Computed values

| compound | space group | system | method | quadrupole coupling eQVzz/h of ¹¹B [MHz] | field-gradient asymmetry η | net spin on the atom (in its Voronoi cell) [electrons] | net s spin on the atom (in its PAW sphere) [electrons] | net p spin on the atom (in its PAW sphere) [electrons] |
|---|---|---|---|---|---|---|---|---|
| boron nitride (BN) | F-43m | vacancy-C pair (V_N–C_B), charge +1, spin 1/2, about C3v symmetry, nucleus: B with 3 N at 1.52 to 1.54 Å, 2.75 Å from the atom with the most spin, mean of 3 alike | DFT-HSE06 | 1.84 | 0.17 | 0.071 | 0.007 | 0.031 |